According to r2SCAN+rVV10 with the gap of HSE06, with independent particles, Pb2GeTeSe2 [P3m1] has a film extinction coefficient at 193 nm of 1.52 and a film n at 193 nm of 1.05. At the r2SCAN+D4 level, Ge3AsP2 [C2/m] shows an E_f of -0.03 eV atom⁻¹. According to an optimally tuned hybrid (PBE-based), ordered ZnTe0.5Se0.5 [P-4m2] has an optimally tuned αSR of 33.8 % and a second central moment of the Wannier function used in the tuning procedure of 3.60 Å². At the r²SCAN level, Pd2YGe [Pnma] shows an E_f of -0.94 eV atom⁻¹. According to r²SCAN, Er2Mn2C3 [C2/m] has an E_f of -0.39 eV atom⁻¹. At the r²SCAN level, BSb [F-43m] shows a density ρ of 6.09 g/cm^3, a ΔE vs. competing phases of 304 meV atom⁻¹ and a cohesive energy per atom of 4.06 eV atom⁻¹. According to the Boltzmann equation for a metal (r2SCAN, scaled by Ziman's formula, with PBEsol's spin-orbit correction), Hf3InN2 [P6_3/mmc] has a Ziman resistivity ρe-ph at T = 77 K of 9.76 micro-ohm cm. At the an optimally tuned hybrid (PBE-based) level, SnZnAg2Te4 [I-4] shows an optimally tuned αSR of 31.1 % and a second central moment of the Wannier function used in the tuning procedure of 3.18 Å². At the r2SCAN+rVV10, for the best-conducting or the mean polarisation level, Y4Sb3Te [Pmmm] shows a lowest plasmon energy ħω_p (highest-conductivity or averaged polarization) of 0.94 eV. At the r²SCAN level, LiCaP [Pnma] shows an E_f of -1.20 eV atom⁻¹. According to r2SCAN+U+rVV10, TlMn2Cl6 [P-31m] (temperature: 300) has a four-phonon scattering fraction for heat-carrying modes at 300 K from the Boltzmann transport equation with r2SCAN+U of 15.0 % and a phonon mean free path at 50% cumulative lattice thermal conductivity at 300 K (BTE, r2SCAN+U) of 8.3 nm. At the derived from AMSET without the carriers' screening of phonons (r2SCAN's bands fitted to HSE06's, with spin-orbit coupling), and from the phonons' Boltzmann equation (r2SCAN) level, Cd2MgO3 [Cmc2_1] shows a peak p-type ZT at 900 K with the lattice thermal conductivity scaled from 300 K of 0.111. According to r²SCAN, WAl2O6 [P4_2/mnm] has a modulus of elasticity in shear of 144 GPa and a Young's modulus of 361 GPa. In the lab, Ni2O3 (phase not stated) shows a formation enthalpy of -489.5 kJ/mol. At the r²SCAN level, Ni2O3 [R-3c] shows an E_f of -1.07 eV atom⁻¹. At the GGA-PBEsol level, Ga2Y4O9 [P2_1/c] (compare: mixture) shows a V0 (PBEsol) of 13.84 Å³ per atom and a PBEsol formation energy of -3.077 eV atom⁻¹. At the HSE level, Li4NCl [R-3m] (remark: with a line 94% as strong at 577 cm⁻¹) shows an ω of the strongest Raman mode in HSE06 of 264 cm⁻¹. According to r²SCAN, a Pd5Mn3(221) slab [Cmmm] has an E_surf of 1.56 J/m². According to linear response in r2SCAN, Cu4NaS4 [P-3m1] has a dimensionless e-ph coupling constant of 0.20. At the DD-r2SCANH level, CuTmTe2 [R-3m] (remark: 4f levels left out) shows a calculated E_gap of 2.11 eV. According to the Boltzmann equation for a metal (on r2SCAN's electron-phonon coupling, with PBEsol's spin-orbit correction), Sn2LiTe3 [Immm] has an electronic mean free path ℓ at T = 300 K from r²SCAN, with any spin–orbit coupling correction included of 3.5 nm, a resistivity due to electron-phonon scattering at 300 K of 82.03 micro-ohm cm, a r2SCAN resistivity of a square wire of width 8 nm at 300 K, including any spin-orbit correction of 75.7 micro-ohm cm, a Drude relaxation time at 300 K (r2SCAN, with any spin-orbit correction) of 5.5 fs, a maximum-to-minimum directional resistivity ratio from r2SCAN with any spin-orbit coupling correction of 2.26 and a ρph(300 K) along the best-conducting direction (r2SCAN, SOC-corrected where applicable) of 59.40 micro-ohm cm. At the r²SCAN level, Fe4Si [I4/m] shows a largest atom-resolved magnetic moment of 2.62 Bohr magnetons, a spontaneous magnetization of 2.01 T, a magnitude of the spin polarization at the Fermi level of 26 % and an E(lowest non-FM order) − E(FM) of 154 meV per magnetic atom. At the r²SCAN level, In2Mg2Se5 [P-3m1] shows a calculated E_gap of 1.06 eV. At the r2SCAN+rVV10 level, BaBS3 [P2_1/c] shows a density ρ of 3.02 g/cm^3, a ΔE vs. competing phases of 64 meV atom⁻¹ and a cohesive energy per atom of 4.83 eV atom⁻¹. At the r2SCAN+U level, Mo2Gd2O7 [I4_1/a] shows a modulus of elasticity in shear of 90 GPa and a Young's modulus of 234 GPa. At the phonons alone in r2SCAN, at 300 K level, Ga8Ag3Mg3 [Immm] shows an electron MFP at 300 K of 10.9 nm. At the Boltzmann equation in the hybrid HSE06+D3 level, Sn2Te3 [R-3m] (remark: without scattering by electrons; metallic, and in good metals electrons carry most of the heat; the lattice part leaves out scattering by electrons, so may be too high) shows a HSE06 Boltzmann-transport lattice thermal conductivity anisotropy (highest/lowest direction) at 300 K of 1.47, a HSE06-BTE phonon thermal conductivity at 300 K, minimised over all directions of 1.82 W/mK and an orientation-averaged phonon thermal conductivity at 300 K calculated with the HSE06 hybrid functional of 2.39 W/mK. At the r²SCAN level, Ga2GeSe [I-42d] shows a density ρ of 5.08 g/cm^3, a ΔE vs. competing phases of -8 meV atom⁻¹ and a cohesive energy per atom of 3.37 eV atom⁻¹. At the r2SCAN with the gap of HSE06, with independent particles level, BeZnSi2N4 [P2_1] shows a film extinction coefficient at 193 nm of 0.07 and a film n at 193 nm of 2.63. At the r²SCAN level, LaYBi [P4/nmm] shows an E_f of -0.85 eV atom⁻¹. According to r²SCAN, In3CuP2Te2 [P-4m2] has a calculated E_gap of 0.27 eV. At the r2SCAN+rVV10, from the Fermi surface level, TaTiSe [P4/nmm] shows an average plasma frequency of 3.68 eV. In experiments on CaWO4 (I41/a), the highest zone-centre phonon is 912 cm⁻¹ (scheelite, single crystal, Raman, Ag mode). At the r2SCANh level, CaWO4 [I41/a] (remark: without LO-TO splitting) shows a highest phonon wavenumber at q = 0 (without LO–TO splitting) of 943 cm⁻¹.